formula	symmetry	case	observed	functional	remark	result
Ge (100)–Sr5Ge3 interface	-	-	-	r2SCAN	-	interface energy 0.0348 J/m²
ZnF2 (100) grown on HfS2 (0001)	-	-	-	r2SCAN+rVV10	-	work of separation 0.242 J/m²; shortest distance across 3.00 Å; interface dipole 0.271 eV
hexagonal CdSe (10-10) grown on As2Te3 (001)	-	-	-	r2SCAN+rVV10	-	work of separation 0.355 J/m²; shortest distance across 2.63 Å; interface dipole 0.539 eV
Au (110) contact on SiGe (110)	-	-	-	r2SCAN+rVV10 with HSE06 band edges	this method failed a lab check: a barrier's change between two metals on one substrate	electron barrier 0.762 eV; hole barrier 0.246 eV
P-3m1 CaI2(0001) on Pnnm RuSb2(110)	-	-	-	r2SCAN+rVV10	-	work of separation 0.196 J/m²; shortest distance across 3.72 Å; interface dipole -0.184 eV
In (001) contact on AgI (100)	-	-	-	r2SCAN+rVV10 with HSE06 band edges	this method failed a lab check: a barrier's change between two metals on one substrate	electron barrier 1.27 eV; hole barrier 1.00 eV
MgSiN2 (010) grown on ZnSiN2 (010)	-	-	-	r2SCAN+rVV10	-	work of separation 4.84 J/m²; shortest distance across 1.75 Å; interface dipole -0.963 eV
Hf3Te2 (001) grown on NaBr (100)	-	-	-	r2SCAN+rVV10	-	shortest distance across 3.57 Å; interface dipole -0.126 eV
ZnF2 (100) grown on TeO2 (101)	-	-	-	r2SCAN+rVV10	-	work of separation 0.502 J/m²; shortest distance across 2.00 Å; interface dipole 1.06 eV
scandium zirconium nitride (Sc5Zr4N10)	C2/m, monoclinic	-	-	r2SCAN	-	net magnetic moment 0.00 μB per atom
junction between In0.375Ga0.625As0.875Sb0.125 and Al0.75Ga0.25As0.375Sb0.625 grown on InP(001)	-	-	-	HSE06+SOC	-	electron barrier from the first layer into the second 0.933 eV; hole barrier from the first layer into the second -0.0255 eV; theoretical first layer's gap 0.502 eV; theoretical second layer's gap 1.41 eV
Fm-3m Au(111) on R-3c NdAlO3(0001), fit 4	-	-	-	r2SCAN+rVV10 with HSE06 band edges	this method failed a lab check: a barrier's change between two metals on one substrate; 4f levels left out	electron barrier 2.15 eV; hole barrier 3.53 eV
tantalum nitride (Ta2N)	P-3m1, trigonal	nonmagnetic calculation	Ta2N (P63/mmc): cohesive energy = 7.98 eV per atom (atomization enthalpy at 298 K, thermochemical cycle); Ta2N (hexagonal, P63/mmc): density = 15600 kg/m³, or 15.6 g/cm³	r2SCAN	-	density 15.58 g/cm³; cohesive energy 7.81 eV/atom; states at Fermi level 0.375 per eV per atom
a-Al0.7Si0.3ON0.43 on a 4H-SiC substrate	-	-	-	dielectric-dependent PBE0	a learned potential made the glass	theoretical insulator gap 6.12 eV
Cr5B3 (112) contact on Li3As (0001)	-	-	-	r2SCAN+rVV10 with HSE06 band edges	this method failed a lab check: a barrier's change between two metals on one substrate	electron barrier -0.257 eV; hole barrier 1.34 eV
NaCl (100) grown on hexagonal BN (0001)	-	-	-	r2SCAN+rVV10	-	work of separation 0.240 J/m²; shortest distance across 3.39 Å; interface dipole 0.261 eV